Computed values

1. Pca2₁ ZrO2 with 6.25% V on cation sites and 3.12% N on anion sites, zero external stress, random alloy modelled by one Zr30V2O62N2 SQS: r2SCAN+rVV10 unit-cell volume per cation site 33.82 Å^3, mean polar shift of the anions from ideal fluorite positions 0.262 Å
2. clean monoclinic WO3(001) surface, etch step *W + *OH + HF(g) → *W-F + H2O(g) (HF turning OH into H2O; once the site has reacted with 1 HF), 1.08 nm^2 surface supercell: ωB97M-V//r2SCAN+rVV10 (remark: not checked against measurements; a better way to the gas may need less; the barrier may be largely the molecule's release from another site) overall barrier including desorption (largest rise from any state to a later one) 2.25 eV
3. gallium zinc oxide (amorphous, 5 Ga per 1 Zn), Ga atom (bonded to 4 O; 3.37 Å from the defect) at an O vacancy (charge 0; the missing O was bonded to 3 Ga; nearest metals Ga at 1.5 Å, Ga at 1.7 Å, Ga at 2.4 Å, Ga at 3.1 Å and Ga at 3.4 Å): r²SCAN (remark: not checked against measurements; a learned potential made the glass; with the core hole its sign may differ) Ga 1s binding energy shift in the initial-state approximation, relative to the Ga mean in the pristine film 0.48 eV, initial-state Ga 1s core-level shift (CLS) from the same atom's binding energy in the pristine structure 0.22 eV
4. bixbyite-phase In2O3(111) after hydroxylation, with 3.4 OH/nm² in bridging positions, C atom (in C2H5O; bonded to 3 H and C) of the adsorbed product of the step OH* + EtOH → OEt* + H2O, surface concentration Γ = 0.56 nm⁻²: HSE06 ΔSCF on r2SCAN+rVV10 geometries (remark: the product may have lower forms) C 1s binding energy (referenced to the vacuum level of the adsorbate-free surface, calibrated to one measured line) 289.23 eV
5. zircon (O4SiZr), nitrogen dopant on an oxygen site (NO), spin state with total moment 1 μB for defect charge +2 and 0 μB for defect charge +1, metastable form of the defect at charge +2: r²SCAN (remark: one charge is never the lowest (negative U); the same atoms are lower as another defect; the spin is unsure; such energies were too low in their lab check) classical (Franck-Condon) emission energy for radiative electron capture at charge +2 3.75 eV, vertical photoionisation energy for hole release from charge state +2 1.49 eV
6. the gas-phase oxidative addition Ru(C6H6) + PH3 → RuH(C6H6)(PH2): PW6B95-D3(BJ)//ωB97X-D3(BJ) (ωB97X-V for some structures) (remark: the same calculation in ωB97M-V missed its lab check on transition metals' reaction enthalpies) ΔHr(T = 298 K) -206.2 kJ/mol
7. clean monoclinic HfO2(001) surface, Cl atom (bonded to 2 Hf of the surface) of reacted AlCl3 (split into AlCl2 (on Hf and O) and Cl (on Hf)), surface concentration Γ = 0.95 nm⁻²: r2SCAN+rVV10 (remark: the surface is metastable, as it has a lower form; other products may be lower) minimum adsorbate–substrate bond length d(Cl–Hf) 2.53 Å, longest Cl–Hf bond length to the surface 2.70 Å, height above the topmost non-hydrogen atom of the adsorbate-free surface 0.6 Å
8. MgZn3Se4 (space group P-43m), interstitial Pt, an ordered alloy: DD-RSH-CAM (remark: a lower state may be missing; spin-orbit coupling matters here, and is left out; less sure for a partly filled d or f shell; this method missed its lab check) double donor level (2+/+) above Ev 0.80 eV, double donor level (2+/+) below Ec 2.58 eV, donor level (+/0) above Ev 1.11 eV, donor level (+/0) below Ec 2.27 eV
9. P absorbed interstitially just under the (100) surface of Ir, 1.7 P/nm², most stable site at a depth of 2.15–4.3 Å: r2SCAN+rVV10 on rescaled rev-vdW-DF2 geometries (remark: the same calculation in rev-vdW-DF2 missed its lab check on pure metals; the real surface reconstructs, unlike this one; a host atom moved far off its site; reference state: not fully relaxed) energy relative to the adsorbed state P* 4.74 eV
10. Pca2₁ ZrO2 with 3.12% Al on cation sites and 1.56% H on anion sites, zero external stress, random alloy modelled by one Zr31AlO63H SQS: GGA-PBEsol direction-averaged clamped-strain static permittivity 26.3, εaa(0) at fixed strain, a being the long axis 22.2, ε22^S (static) 28.7, static dielectric constant along the polar c axis at fixed strain 27.9
11. dimer-reconstructed Si(100)-(2×1) surface, each dimer atom capped by one H, after uptake of 5.1 HF nm⁻², removal of one surface atom as SiF4(g), 1.18 nm^2 surface supercell: RPBE//r2SCAN+rVV10 (remark: not checked against measurements; a rebuilt layer, which a real surface needn't reach; an upper bound) removal energy of the most easily removed site found, with surface species providing any ligands 1.99 eV
12. beta-Ga2O3 (space group C2/m), nitrogen–vacancy complex (NO–VO), first O site 4-coordinate by Ga, mean 2.01 Å, second O site 3-coordinate by Ga, mean 1.87 Å, spin-only moments 1 μB (charge 0) and 0 μB (charge -1), charge 0 in a higher-lying local minimum: HISS (remark: one charge is never the lowest (negative U); the host also self-traps holes; such values missed their lab check) emission linewidth at 0 K for hole capture by the -1 charge state 0.53 eV
13. SiO2 (space group P41212), (001) surface, α-cristobalite structure, 20.7 Å slab, relaxed in the 1×1 cell, cut between atomic planes 0.79 Å apart, with O outermost on both sides, for the Si atom 2.06 Å below the outermost atom: r²SCAN (remark: may depend on the slab's thickness; the slab may have begun to change phase, so it may depend on the thickness) z − z_bulk (z along the outward surface normal) 0.01 Å, lateral displacement relative to the bulk-terminated position 0.51 Å, Bader charge 3.27 e, nearest Si–O separation 1.613 Å
14. HfO4Zr (space group Pc), oxygen self-interstitial (O_i), total magnetization (μB): 0 for q = 0, 1 for q = -1: DD-r2SCAN (remark: a lower electronic state was found; one charge is never the lowest (negative U); from an extrapolated curve; such values missed their lab check) reorganisation energy λ for q = -1, starting at the q = 0 equilibrium geometry 4.10 eV, S (q = -1, from the q = 0 geometry) 93
15. Li at the Cu/TiN coincidence phase boundary with (111) planes facing each other and N-terminated TiN, solute coverage 1 atom per 0.66 nm², 4:3 coincidence cell, 30° rotation, TiN strained -2.4% and -2.4%: GGA-PBEsol (remark: not checked against measurements; an idealized interface, with no sites tried inside the TiN) solute binding energy at the most stable site relative to a substitutional site in bulk Cu, negative if bound -1.02 eV
16. indium gallium oxide (amorphous, 2 In per 1 Ga), O atom (bonded to 2 In and 2 Ga at 1.92 to 2.17 Å), quenched, defect-free, sample ID 4: r²SCAN (remark: such values missed their lab check; a learned potential made the glass) ¹⁷O quadrupole coupling constant (C_Q) -2.42 MHz, asymmetry parameter η of the electric field gradient tensor 0.56
17. MgO(111) hydroxylated to 13.1 bridging OH per nm², band of the bend of OH bonded to three Mg (mixed with the bend of OH bonded to Hf and three Mg; the 3rd highest in wavenumber of 4 such; 3 modes per cell) at the reacting site after the step O-H* + Hf(NMe2)4 → O-Hf(NMe2)3* + HNMe2, supercell cross-section 0.9 nm²: r2SCAN+rVV10 (remark: not checked against measurements; the product may have lower forms) surface-normal component of the infrared intensity per cell 29 km/mol
18. gas-phase reaction SiI3CH3 + HI → SiI4 + CH4: transition-state theory with Eckart tunneling on PW6B95-D3(BJ)//ωB97X-D3(BJ) (remark: the same calculation in ωB97M-V missed its lab check on rates) log₁₀ of the rate coefficient in cm³ molecule⁻¹ s⁻¹ at 100 °C in the high-pressure limit -42.4, log₁₀ of the rate coefficient in cm³ molecule⁻¹ s⁻¹ at 200 °C in the high-pressure limit -36.3, log₁₀ of the rate coefficient in cm³ molecule⁻¹ s⁻¹ at 300 °C in the high-pressure limit -32.4, log₁₀ of the rate coefficient in cm³ molecule⁻¹ s⁻¹ at 400 °C in the high-pressure limit -29.6
19. amorphous MgAl2O4 with one added La atom, averaged over the lowest-energy site in each cell: r2SCAN+rVV10 on r2SCAN geometries (remark: not checked against measurements; a learned potential made the glass; charge or spin leaves the guest in some cells; a charge between them is left out, as it didn't stay on the guest) transition level (3+/+) above Ev 3.33 eV
20. a bilayer of GaSe-type GaInTe2 (Te-In-Ga-Te from the bottom) on GaSe-type GaInTe2 (Te-Ga-In-Te from the bottom) sliding from AbbA BccB to AbbA CaaC stacking, sites lettered from the bottom, anions in capitals: rev-vdW-DF2 (remark: the same calculation in r2SCAN+rVV10 missed its lab check; sensitive to the choice of valence shells) shear soliton width (Frenkel-Kontorova model) 3.53 nm
21. clean anatase TiO2(101), Al atom (bonded to 3 C, and to O of the surface) of intact adsorbed AlMe3, surface concentration Γ = 0.86 nm⁻²: HSE06 ΔSCF on r2SCAN+rVV10 geometries (remark: its lab check passed, but had no case like this; its calibration, in a metal, may not carry over) Al 2p3/2 binding energy (referenced to the vacuum level of the adsorbate-free surface, calibrated to one measured line) 77.75 eV
22. trimethylgallium (TMGa) on clean Ag(111), molecularly adsorbed at 0.87 per nm²: r2SCAN+rVV10 substrate deformation energy E_def,sub 0.01 eV, ΔE_def of the adsorbate 0.30 eV, adsorbate-slab interaction energy, excluding deformation energies -1.13 eV, adsorption energy contribution from nonlocal vdW correlation -0.48 eV
23. Mg_4 cluster on clean Si-Co-Si-trilayer-terminated CoSi2(111), adsorption only, no surface reaction: r2SCAN+rVV10 (remark: this method missed its lab check) E(heaped or upright) − E(flat-lying) 1.79 eV
24. wurtzite GaN (space group P63mc), Ca on Ga's site next to Ge on Ga's site, charge +1, spin 1/2, about C1 symmetry, nucleus: N with 3 Ga at 1.96 to 1.98 Å and 1 Ca at 2.25 Å, with the most spin: PBEsol on HSE06 geometries a_iso(¹⁴N) 13.3 MHz, axial part b of the ¹⁴N hyperfine interaction (A∥ = a_iso + 2b) 19.0 MHz, quadrupolar coupling constant CQ for nitrogen-14 0.57 MHz, Voronoi spin population of the atom 0.409 electrons